Relaxed structures from a DFT study of Pb substituting for Al at the Σ9 (221)[1-10] symmetric tilt grain boundary in fcc Al; one Pb atom per 0.48 nm² of boundary, pulled along its normal at 0 K with the lateral lattice held, 80-site bicrystal 5.6 Å across at its narrowest with boundaries 14 Å apart

They can include metastable forms, forms that only their symmetry keeps from distorting, and reference structures, such as a clean host or a free molecule. Many lattices were held, and may come from another functional. Learned potentials proposed many of the starting structures, and made any amorphous part.

A periodic cell (78 Al and 2 Pb atoms), relaxed in RPBE with the lattice held, which leaves a tensile stress of 6.1 GPa along z:
80
Lattice="5.7459 0 0 2.8729 8.6188 0 0 0 32.1256" pbc="T T T"
Al 4.315 3.803 0.749
Pb 2.862 6.897 0.677
Al 1.419 3.803 0.751
Al 5.735 7.461 1.863
Al 1.41 1.301 2.356
Al 4.325 1.295 2.361
Al 2.87 3.717 3.283
Al 5.739 3.764 3.297
Al 4.287 6.158 4.017
Al 7.195 6.158 4.014
Al 2.87 8.594 4.653
Al 5.742 8.594 4.668
Al 1.432 2.36 5.458
Al 4.305 2.355 5.465
Al 2.866 4.751 6.249
Al 5.742 4.779 6.208
Al 4.306 7.182 6.924
Al 7.177 7.183 6.898
Al 2.866 0.969 7.641
Al 5.747 0.969 7.632
Al 1.428 3.375 8.414
Al 4.309 3.375 8.405
Al 5.742 5.776 9.129
Al 2.87 5.775 9.155
Al 4.306 8.18 9.839
Al 7.181 8.209 9.795
Al 2.869 1.987 10.577
Al 5.743 1.983 10.583
Al 4.306 4.362 11.387
Al 7.178 4.362 11.406
Al 2.852 6.802 12.033
Al 5.76 6.802 12.031
Al 1.435 0.583 12.74
Al 4.305 0.63 12.754
Al 2.852 3.045 13.705
Al 5.762 3.04 13.71
Al 4.312 5.512 14.192
Al 2.861 0.507 15.28
Al 5.755 0.505 15.278
Pb 7.187 6.017 15.375
Al 1.444 2.873 16.439
Al 4.316 2.896 16.426
Al 4.312 7.062 17.147
Al 2.875 0.85 18.118
Al 5.754 0.859 18.122
Al 2.898 4.583 18.412
Al 5.74 4.593 18.438
Al 7.204 7.061 18.758
Al 1.44 2.542 20.048
Al 4.307 2.532 20.086
Al 4.297 5.99 20.737
Al 2.899 8.597 20.878
Al 5.713 8.588 20.881
Al 7.179 6.2 21.506
Al 2.889 3.91 22.318
Al 5.731 3.884 22.272
Al 4.304 1.438 22.967
Al 1.435 1.469 22.97
Al 2.88 7.609 23.664
Al 5.725 7.61 23.665
Al 4.319 5.267 24.493
Al 7.163 5.269 24.494
Al 2.866 2.82 25.197
Al 5.734 2.788 25.194
Al 4.28 0.346 25.848
Al 1.44 0.373 25.892
Al 2.865 6.678 26.647
Al 4.331 4.298 27.278
Al 7.144 4.289 27.281
Al 5.748 6.899 27.465
Al 2.864 1.733 28.076
Al 5.733 1.724 28.112
Al 2.84 5.839 29.402
Al 4.307 8.314 29.751
Al 7.151 8.325 29.775
Al 1.421 3.408 30.036
Al 4.296 3.419 30.04
Al 5.736 5.836 30.975
Al 5.732 1.423 31.746
Al 2.859 1.391 31.767

A periodic cell (78 Al and 2 Pb atoms), relaxed in RPBE with the lattice held, which leaves a tensile stress of 4.3 GPa along z:
80
Lattice="5.7459 0 0 2.8729 8.6188 0 0 0 32.5446" pbc="T T T"
Al 1.43 2.588 0.702
Al 4.305 2.608 0.685
Pb 2.86 8.27 1.169
Al 5.765 7.469 2.831
Al 5.755 3.726 3.131
Al 2.884 3.636 3.21
Al 1.443 1.218 3.383
Al 4.317 1.226 3.403
Al 4.301 5.798 4.593
Al 7.212 5.797 4.596
Al 2.879 8.283 5.373
Al 5.751 8.34 5.489
Al 1.442 2.25 6.032
Al 4.32 2.242 6.059
Al 2.88 4.584 6.823
Al 5.755 4.608 6.759
Al 4.314 6.995 7.574
Al 7.194 6.993 7.559
Al 2.877 0.831 8.22
Al 5.76 0.819 8.171
Al 4.323 3.224 8.95
Al 1.438 3.227 8.957
Al 2.884 5.599 9.703
Al 5.75 5.607 9.691
Al 7.196 8.04 10.332
Al 4.314 8.02 10.357
Al 2.881 1.83 11.051
Al 5.756 1.827 11.054
Al 1.446 4.21 11.855
Al 4.315 4.207 11.876
Al 2.864 6.63 12.549
Al 5.768 6.627 12.533
Al 1.446 0.414 13.144
Al 4.313 0.464 13.156
Al 5.777 2.893 14.048
Al 2.855 2.9 14.052
Al 4.326 5.323 14.689
Al 2.867 0.427 15.612
Al 5.763 0.424 15.611
Pb 7.204 6.047 15.678
Al 1.419 2.896 16.704
Al 4.291 2.975 16.676
Al 4.302 7.109 17.534
Al 2.855 0.948 18.329
Al 5.72 0.945 18.328
Al 2.862 4.694 18.617
Al 5.714 4.693 18.619
Al 7.16 7.162 18.917
Al 1.412 2.662 20.155
Al 4.285 2.654 20.178
Al 4.281 6.199 20.799
Al 2.815 0.123 21.013
Al 5.753 0.126 21.017
Al 7.157 6.398 21.653
Al 2.867 4.087 22.297
Al 5.701 4.088 22.293
Al 1.411 1.681 23.016
Al 4.284 1.65 23.009
Al 2.861 7.862 23.769
Al 5.707 7.862 23.768
Al 4.287 5.498 24.459
Al 7.156 5.488 24.479
Al 2.85 3.073 25.137
Al 5.72 3.073 25.136
Al 1.41 0.711 25.926
Al 4.285 0.694 25.889
Al 2.847 6.949 26.612
Al 5.721 6.95 26.609
Al 4.285 4.49 27.232
Al 7.162 4.482 27.246
Al 2.856 2.124 28.07
Al 5.717 2.126 28.07
Al 4.29 8.355 28.921
Al 7.155 8.355 28.912
Al 2.85 5.925 29.308
Al 5.723 5.919 29.309
Al 1.409 3.642 30.195
Al 4.299 3.648 30.214
Al 2.855 1.321 30.979
Al 5.727 1.266 30.952
